r²SCAN predicts that Pt₃Nb₅ [P4̄m2, no. 115] has a formation energy of -0.51 eV/atom.
r2SCAN+rVV10 gives AgYO₃ [R3̄c, no. 167] (remark: doubtful: it includes the strain energy of another functional's geometry) a formation energy of -1.91 eV/atom.
MS2 predicts that Pd₂RuTiSi₅ [P3m1, no. 156] (remark: doubtful: it includes the strain energy of another functional's geometry) has a formation energy of -0.19 eV/atom.
PET-OMat-S (machine-learned potential) predicts that NiAgIr6 [P4/mmm] has a formation energy of 0.28 eV/atom.
GGA-PBEsol gives InTlLaAsSe₄ [P2/m, no. 10] a formation energy of -0.72 eV/atom.
HSE gives RbGeTe2 [I4/mcm] (remark: doubtful: it includes the strain energy of another functional's geometry) a formation energy of -0.50 eV/atom.
PET-MAD-S 1.6 (machine-learned potential) predicts that TlLiHgTe2 [I-4m2] has a formation energy of -0.53 eV/atom.
optPBE-vdW predicts that Hg₃CdSTe₃ [Amm2, no. 38] has a formation energy of -0.17 eV/atom.
r²SCAN predicts that SnZr₂B [R3̄m, no. 166] has a formation energy of -0.64 eV/atom.
PET-OMat-S (machine-learned potential) predicts that CrB₃ [R3̄m, no. 166] has a formation energy of -0.26 eV/atom.
r²SCAN predicts that RuFeHfSr₃O₉ [P3m1, no. 156] has a formation energy of -2.67 eV/atom.
PET-OMat-S (machine-learned potential) predicts that Pt₆CrW [Pmm2, no. 25] has a formation energy of -0.25 eV/atom.
PET-OMAD-S (machine-learned potential) predicts that Al₄SSe₅ [C2/m, no. 12] has a formation energy of -0.77 eV/atom.
PET-OMat-S (machine-learned potential) predicts that Al₅N₂P₂Sb [I4̄m2, no. 119] has a formation energy of -0.53 eV/atom.
r²SCAN gives Pd3Si4 [C2/m] a formation energy of -0.29 eV/atom.
PET-OMat-S (machine-learned potential) gives Mn₃Co [P4/nmm, no. 129] a formation energy of 0.02 eV/atom.
r2SCAN+SOC predicts that Mg₆Te₅Se [C2/m, no. 12] has a formation energy of -1.04 eV/atom.
MS-B86bl predicts that MgMnRu2 [R-3m] (remark: doubtful: it includes the strain energy of another functional's geometry) has a formation energy of 0.10 eV/atom.
GGA-PBEsol predicts that V2FeCu5 [P-4m2] has a formation energy of 0.15 eV/atom.
r2SCAN+D3(BJ) gives Ru₂V₂Ti₂TaZr [P4̄m2, no. 115] a formation energy of -0.35 eV/atom.
r2SCAN-L gives Ru₂BaSiP [I4mm, no. 107] a formation energy of -0.81 eV/atom.
HSE predicts that GaBiAs₂ [R3m, no. 160] (remark: doubtful: it includes the strain energy of another functional's geometry) has a formation energy of 0.02 eV/atom.
r²SCAN gives NiCoGe₂ [P2₁/m, no. 11] a formation energy of -0.03 eV/atom.
vdW-DF-C09 predicts that Zn₄RhSc₅ [P4/mmm, no. 123] (remark: doubtful: it includes the strain energy of another functional's geometry) has a formation energy of -0.55 eV/atom.
OFR2 gives Ir₂Ta [Fd3̄m, no. 227] a formation energy of -0.20 eV/atom.
SCAN gives PbIr₂B₂ [I4/mmm, no. 139] (remark: doubtful: it includes the strain energy of another functional's geometry) a formation energy of 0.06 eV/atom.
GGA-PBEsol gives IrHf₂Si₂ [P4/mbm, no. 127] a formation energy of -1.05 eV/atom.
optB88-vdW gives Ru₃Ta₃GeSi₂ [P6̄2m, no. 189] (remark: doubtful: it includes the strain energy of another functional's geometry) a formation energy of -0.41 eV/atom.
PET-OMat-S (machine-learned potential) gives Hf₅Te₄ [I4/m, no. 87] a formation energy of -0.65 eV/atom.
PET-MAD-S 1.6 (machine-learned potential) predicts that SrPdCu4 [P-6m2] has a formation energy of -0.20 eV/atom.
MS-B86bl predicts that Al₄CuCo₂ [C2/m, no. 12] (remark: doubtful: it includes the strain energy of another functional's geometry) has a formation energy of -0.16 eV/atom.
r2SCAN+rVV10 gives ReHfSe₃Te [Pm, no. 6] a formation energy of -0.65 eV/atom.